## WBaN3 [P21/c]
r2SCAN results
bulk modulus K: 66 GPa